r2SCAN meta-GGA gives a Ga atom (bonded to 4 O; 3.95 Å from the defect) at interstitial H (charge -1; as H on metal; nearest metals Zn at 1.8 Å, In at 1.9 Å, Zn at 2.5 Å, Ga at 2.8 Å and In at 3.1 Å) in amorphous InGaZnO4 of low density (5.53 g/cm³) (remark: such values missed their lab check; a learned potential made the glass; usually not the lowest form at this charge) a NQCC C_Q for Ga-71 of -12.0 MHz and a η_Q of 0.72.
r2SCAN+rVV10 predicts that the reaction Ru(tmm)(CO)3 → Ru(tmm)(CO)2* + CO (Ru(tmm)(CO)3 = tricarbonyl(trimethylenemethane)ruthenium) at a full inhibitor layer of (dimethylamino)dimethyl(octyl)silane (bound by SiMe2(nOct)(NMe2) + H* → SiC10H23* + C2H7N; 0.7 per nm²) on SiOCH model surface of methylated a-SiO2 (2.8 Si-CH3/nm², 1.4 OH/nm²) (supercell area of 1.45 nm²) (remark: one patch of a glass that a learned potential made; the slab may have a lower form) has a Bader partial charge on the reacting O atom in the transition-state structure of -1.67 e, a Bader partial charge on the reacting Ru atom in the transition-state structure of 0.85 e and a Bader partial charge on the reacting C atom in the transition-state structure of 1.18 e.
r2SCAN+rVV10 predicts that the reaction SiH3CH3(g) → SiH2CH3* + H* (dissociative adsorption) at the two atoms of one dimer (bare Si and bare Si) on clean Si(001)-2×1, with one Ga atom just under the site (2.36 nm² cell) (remark: not checked against measurements) has an energy of adsorption before reaction, with negative values for bound states of -0.60 eV and an energy of the product relative to the separated reactants of -2.31 eV.
G0W0@r2SCAN + r2SCAN relaxation energies gives C_O in alpha-gallia in #167 (remark: an unsure finite-size correction; the host's gap may be too narrow; not converged with the cell's size; not checked against measurements) an ε(+4/+2) − E_v of 2.82 eV.
r2SCAN+rVV10 gives cerium-doped ZrO2 in the polar Pca2_1 phase, Ce on 6.25% of cation sites ((111) epitaxial film, -2% biaxial strain, alloy modeled by one Zr30Ce2O64 SQS) a volume per cation site of 33.64 Å^3, a mean polar shift of the anions from ideal fluorite positions of 0.287 Å and a mean biaxial stress (tension positive) of -7.8 GPa.
a mean-field microkinetic model on r2SCAN+rVV10//rev-vdW-DF2 (worse than guessing on published processes) gives thermal ALD of Rh on Rh(211) using Rh(acac)3 and H2 (doses: 10 Pa for 2 s then 100 Pa for 10 s, with 5 s purges, acac: acetylacetonate) (remark: this model missed its lab check; every site acts as a step edge in the model; the model has no sink for the precursor's carbon, so any that stays limits growth; saturation is unsure, as dense layers rebuild the surface; the slab's lower magnetic state isn't used; no growth of Rh; that may be false, as this functional puts deposition too far uphill) a net growth per cycle (GPC) of Rh at 200 °C of 0.031 atoms/nm².
GGA-PBEsol predicts that the step along [010] on the (100) surface of Ir in Fm-3m (unreconstructed, one layer high, from the vicinal (301) surface with terraces 5.8 Å wide, for the Ir atom with 8 neighbours within 3.25 Å) has an outward displacement from the bulk position normal to the vicinal surface of -0.11 Å, an average relative bond-length change Δd/d_bulk of -1.7 % and an occupied d-band center relative to the Fermi level of -3.03 eV.
harmonic transition-state theory on r2SCAN+rVV10//rev-vdW-DF2 gives the reaction CH3N(CH2)CH2C(CH2)O* → CH2N(CH2)CH2C(CH2)O* + H* on Cu(111) (remark: the same calculation in rev-vdW-DF2 missed its lab check on barriers) a log10(k_f/s⁻¹) at 200 °C of 4.2, a log10(k_f/s⁻¹) at 300 °C of 5.9, a log10(k_f/s⁻¹) at 400 °C of 7.1 and a log10 of the site-normalized backward rate constant in s⁻¹ at unit coverages, 300 °C of 10.7.
r2SCAN on r2SCAN+rVV10 geometries predicts that one H2O molecule in hydrogenated amorphous silicon carbonitride (SiCN:H) with 21% H (modelled as Si46N32C26H28) (remark: not checked against measurements; the glass is a bond-switching model; for the intact gas, which may also react with the glass) has an energy of solution at the energetically preferred site (w.r.t. the free gas, negative means bound, median of 5 model cells) of -0.54 eV.
rev-vdW-DF2 predicts that the reaction AlH2(dmap)* → AlH2* + dmap* on Al-terminated θ-CuAl2(001) (dmap: 1-dimethylamino-2-propoxide) (remark: DFT didn't follow the whole path) has a stretched Al-O bond length in the TS geometry (bond breaking) of 2.69 Å, an abs(ν_imag) at the TS, rigid slab of 148 cm^-1 and a ZPVE correction to the forward barrier height of -0.06 eV.
r2SCAN meta-GGA gives [100](001) slip in cobalt monosilicide in #198 (cut between adjacent atomic planes with a spacing of 1.28 Å) (remark: not checked against measurements; a lower, probably false magnetic state was set aside; this method probably overstates the magnetism) a γ_usf, relaxed parallel as well as perpendicular to the slip plane of 1956 mJ/m² and a fractional slip displacement at the energy maximum, with lateral as well as normal relaxation of 0.25.
r2SCAN+rVV10 predicts that the reaction Si-Si + H2 → Si-H + H-Si of one molecule with one Si-Si bond in silicon (amorphous, hydrogenated, 10 at.% H, cell formula H12Si108) (at one 2.43 Å bond picked for a low product, with the attacked Si bonded to 4 Si, and the leaving Si to 4 Si at angles of 62°, 91° and 119° to the bond, at the transition state) (remark: a learned potential made the glass; the highest of 2 saddles; a higher saddle may lie on the way) has an imaginary frequency (rest of the glass fixed) of 269 cm^-1, a Si–Si distance between the attacked center and the leaving atom of 3.60 Å, a distance between the attacked Si and the attacking H of the molecule of 1.84 Å, a H–H separation between the attacking and transferring atoms of the molecule of 0.83 Å and a d(Si_leaving–H_transferred) of 2.62 Å.
HSE06 on r2SCAN geometries predicts that an O atom (bonded to 3 In and 1 Ga; 3.04 Å from the defect) at an O vacancy (charge 0; the missing O was bonded to 4 In; nearest metals In at 1.7 Å, In at 2.3 Å, In at 2.6 Å, In at 2.7 Å and Ga at 3.4 Å) in amorphous In-Ga-Zn-O (In:Ga:Zn = 10:1:1) (remark: such values missed their lab check; a learned potential made the glass; it may ionize in a larger cell) has a ¹⁷O quadrupolar coupling constant C_Q of -3.00 MHz.
ωB97M-V/SMD//B3LYP-D4 gives the third transition state in the aqueous cleavage of the Ge-O bond of GeCl3-OGeH3 (a cluster model of GeO2) by water (3 further explicit waters, in pure water, associative path; at this point: H transfer) a Wiberg bond order (WBO) of the germanium–oxygen bond to the leaving group of 0.53, an IAO partial charge of the central Ge of 1.28 e and an IAO-derived partial atomic charge on the O being displaced of -0.84 e.
GGA-PBEsol predicts that polar orthorhombic (Pca2_1) Hf0.5Zr0.5O2, Gd on 6.25% of cation sites, Ce on 3.12% of cation sites, compensating O vacancies on 1.56% of O sites (no applied stress, one quasirandom Zr15Hf14Gd2CeO63 supercell, single-domain homogeneous reversal by way of the T phase (P4_2/nmc)) (remark: the same calculation in r2SCAN+rVV10 missed its lab check; real films switch at far lower fields) has a homogeneous-switching coercive field from the path's steepest slope, forward of 9.5 MV/cm and a backward-switching intrinsic E_c, from the steepest gradient of the energy–polarization path of 5.9 MV/cm.
r2SCAN on HSE06 geometries predicts that Sn_Hf in monoclinic hafnium dioxide in #14 (charge +1, spin 1/2, about C1 symmetry, nucleus: Hf with 7 O at 2.04 to 2.24 Å, 2.24 Å from the atom with the most spin) has a Voronoi atomic spin population ρ of -0.012 electrons.
r2SCAN+rVV10 gives ethanol adsorbed on clean Mo(110) (supercell area of 1.12 nm²) a minimum interatomic distance between O of the adsorbed molecule and Mo of the substrate surface of 2.36 Å, a maximum C-O bond strain in the molecule on adsorption of 3 % and a sum of the Bader net atomic charges over the adsorbed molecule of -0.04 e.
r2SCAN meta-GGA predicts that the Σ59 (3 3 10)[1-10] symmetric tilt grain boundary in bcc Nb (remark: not checked against measurements) has an energy per unit area to cleave the defect-free crystal along the boundary planes of 5.10 J m-2.
harmonic transition-state theory on RPBE//rev-vdW-DF2 gives the reaction Ru(acac)2(CO)2* → Ru(acac)(CO)2* + acac* on Ru(0001) precovered with 5.7 NH per nm² (1.59 nm² cell, acac: acetylacetonate) (remark: any barrier to entering the layer is left out; DFT didn't follow the whole path; may be too fast, as any rise to the separated fragments isn't counted) a log10 of the reactive sticking probability at 300 °C, assuming no blocking by the layer of -23.3.
ωB97M-V//r2SCAN+rVV10 predicts that the reaction [C5H7O2]* + Ru(chd)(CO)3 → [C5H7O2]Ru(chd)(CO)2* + CO (Ru(chd)(CO)3 = tricarbonyl(1,3-cyclohexadiene)ruthenium) at a full inhibitor layer of acetylacetone (enol) (bound by Hacac + NH2* → C5H7O2* + NH3; 3.4 per nm²), less one molecule per cell, on amorphous Si3N4 with 4.3×10¹⁴ cm⁻² NH2 and 4.3×10¹⁴ cm⁻² NH (supercell area of 1.16 nm²) (remark: not checked against measurements; a lower path may exist; from a constrained structure, not a true saddle; its edge-sharing tetrahedra may be unusually reactive; one patch of a glass that a learned potential made; the slab has a lower form) has a TS energy relative to separated reactants of 1.06 eV and an energy barrier with respect to the adsorbed state of 1.92 eV.
r2SCAN+rVV10 gives t-Hf0.5Zr0.5O2:Cr (P42/nmc) with 18.8% Cr on the cation sublattice and 4.69% charge-compensating V_O on the O sublattice (fully relaxed Hf13Zr13Cr6O61 supercell, one special quasi-random structure) (remark: the tetragonal cell is distorted, and is tetragonal only on average) an effective coordination number around Cr of 5.4, an average first-shell bond length of Cr of 1.976 Å, an effective coordination number around Hf of 6.5, an average first-shell bond length of Hf of 2.127 Å, an effective coordination number around Zr of 6.3 and an average first-shell bond length of Zr of 2.131 Å.
scalar-relativistic r2SCAN gives an isolated pair of neutral Co and Ni atoms (lowest electronic state found, head-on collision, by centre-of-mass energy) (remark: not checked against measurements; r2SCAN's free Co atom has a configuration that isn't the lowest in CCSD(T)) a closest-approach distance at 1 eV of 1.603 Å, a closest-approach distance at 3 eV of 1.514 Å, a closest-approach distance at 10 eV of 1.347 Å, a closest-approach distance at 30 eV of 1.154 Å, a closest-approach distance at 100 eV of 0.931 Å and a closest-approach distance at 300 eV of 0.721 Å.
unimolecular rate theory on ωB97M-V//PBE0-D3(BJ) gives gaseous CF2CO (N2 bath gas at 100 Pa, reactant at 10 Pa) (remark: this method missed its lab check on main-group rates; faster routes may be missing) a log10 of the upper limit to the total single-step unimolecular decomposition rate in s⁻¹ at 100 °C of 7.0, a log10 of the upper limit to the total single-step unimolecular decomposition rate in s⁻¹ at 200 °C of 6.9, a log10 of the upper limit to the total single-step unimolecular decomposition rate in s⁻¹ at 300 °C of 6.9 and a log10 of the upper limit to the total single-step unimolecular decomposition rate in s⁻¹ at 400 °C of 6.8.
unimolecular rate theory on r2SCAN-D4//PBE0-D3(BJ) predicts that gaseous MoOI4 (N2 bath gas at 100 Pa, reactant at 10 Pa) (remark: the same calculation in ωB97M-V missed its lab check on main-group rates) has a log10 of the upper limit to the total single-step unimolecular decomposition rate in s⁻¹ at 100 °C of 2.1, a log10 of the upper limit to the total single-step unimolecular decomposition rate in s⁻¹ at 200 °C of 3.9, a log10 of the upper limit to the total single-step unimolecular decomposition rate in s⁻¹ at 300 °C of 4.9 and a log10 of the upper limit to the total single-step unimolecular decomposition rate in s⁻¹ at 400 °C of 5.5.
rev-vdW-DF2 predicts that the reaction CH3CH2CH2* → CH3CH2CH* + H* on Al-terminated RuAl(100) (remark: this method missed its lab check) has a barrier height from the adsorbed reactant to the transition state of 1.82 eV.
optB88-vdW//r2SCAN+rVV10 gives the reaction Ge-H* + SiH2Cl2 → Ge-Cl* + SiH3Cl on (2×1)-reconstructed Si0.5Ge0.5(100) with each dimer atom capped by one H (supercell area of 1.22 nm²) (remark: not checked against measurements; one random arrangement of the alloy) an adsorbed-product state energy with respect to the isolated reactants of -0.27 eV, an overall reaction energy, separated reactants to separated products of 0.05 eV and an energy of desorption of the volatile product of 0.32 eV.
binary-encounter-Bethe (BEB) theory on Hartree-Fock orbitals with an ωB97M-V threshold gives gaseous GaCl(NH2)2 (name: diamidochlorogallium) (remark: not checked against measurements) a Maxwellian electron-impact ionization rate coefficient at T_e = 2 eV of 2.4e-16 m³/s, a Maxwellian electron-impact ionization rate coefficient at T_e = 3 eV of 2e-15 m³/s, a Maxwellian electron-impact ionization rate coefficient at T_e = 5 eV of 1.4e-14 m³/s and a Maxwellian electron-impact ionization rate coefficient at T_e = 10 eV of 7.3e-14 m³/s.
r2SCAN meta-GGA predicts that polar orthorhombic ZrO2 (space group 29) with cation-site Mg at 3.12% and compensating O vacancies on 1.56% of the O sublattice (Zr31MgO63 SQS (one configuration), (001) film strained biaxially by 0%, collective polarization reversal, anions crossing the cation planes, Pbcm-mediated) (remark: the same calculation in r2SCAN+rVV10 missed its lab check; real films switch at far lower fields) has a homogeneous-switching coercive field from the path's steepest slope, forward of 14.6 MV/cm and a backward-switching intrinsic E_c, from the steepest gradient of the energy–polarization path of 14.5 MV/cm.
RPBE predicts that the bcc W(110) / 4 atomic planes of hcp Ti(0001) / hcp Ru(0001) junction (listed from the bottom up, matched at 10:9:12 surface cells, strained by up to 3.8%, each crystal's close-packed rows turned from the last one's by 0° then 29°) (remark: the same calculation in r2SCAN missed its lab check; an idealized interface) has a work of adhesion (between the lower W and the Ti) of 4.44 J/m² and a Ti/upper Ru interface work of adhesion of 4.26 J m-2.
scalar-relativistic MP2 predicts that an isolated pair of neutral S and Sn atoms (lowest electronic state found, classical scattering by the repulsive part of the potential, by centre-of-mass energy) (remark: not checked against measurements) has an elastic momentum-transfer cross section Q_m at 100 eV of 4.12 Å², an elastic momentum-transfer cross section Q_m at 300 eV of 2.48 Å², an elastic momentum-transfer cross section Q_m at 1000 eV of 1.31 Å² and an elastic momentum-transfer cross section Q_m at 3000 eV of 0.631 Å².
rev-vdW-DF2 gives SiCl2I2 adsorbed on Ni-terminated δ-Ni2Si(100) (axes b < a < c) (remark: this method missed its lab check on binding energies; some starts fell apart, so it may be short-lived) an adsorption free energy in the harmonic approximation at 200 °C and 10 Pa of -0.32 eV, an adsorption free energy in the harmonic approximation at 300 °C and 10 Pa of -0.05 eV and an adsorption free energy in the harmonic approximation at 400 °C and 10 Pa of 0.22 eV.
scalar-relativistic r2SCAN predicts that the copper–germanium neutral-atom pair in isolation (classical trajectories on the repulsive branch of the lowest potential curve found, at the stated c.m. energy) (remark: not checked against measurements) has an elastic momentum-transfer cross section Q_m at 100 eV of 3.55 Å², an elastic momentum-transfer cross section Q_m at 300 eV of 2.29 Å², an elastic momentum-transfer cross section Q_m at 1000 eV of 1.25 Å² and an elastic momentum-transfer cross section Q_m at 3000 eV of 0.630 Å².